Calculations on a single HCl molecule on a suspended graphene membrane with one hydrogen-passivated pore (ten atoms of two fused rings removed, 8 edge sites, one H per site) (at the transition state for passing through) with r²SCAN+rVV10 yield a center-of-mass height h_COM measured from the sheet midplane of 0.31 Å, an in-plane separation between the molecular center of mass (COM) and the center of the defect of 0.11 Å, an acute angle between the line from the molecule's Cl to its H and the sheet's normal of 62 degrees, a net Bader charge on the molecule of 0.01 e, a minimum Cl(molecule)–H(membrane) separation of 2.56 Å and a shortest distance from the molecule's H to the sheet's H of 2.12 Å.

With r²SCAN+rVV10, we obtain for one CO2 molecule on free-standing monolayer h-BN with a four-atom hole (one N and its three neighbours) whose 6 rim atoms are replaced by O (in its well within the opening) a center-of-mass height h_COM measured from the sheet midplane of 0.01 Å, an in-plane separation between the molecular center of mass (COM) and the center of the defect of 0.00 Å, an acute angle between the molecule's axis and the sheet's normal of 1 degrees, a net Bader charge on the molecule of -0.03 e, a minimum C(molecule)–O(membrane) separation of 2.58 Å and a longest C-O bond length in the molecule of 1.169 Å.